Na2BiInBr6 [R3] | r²SCAN shifted to the HSE06 gap + SOC | no(589 nm) 2.56 | c-axis refractive index at 589 nm 2.59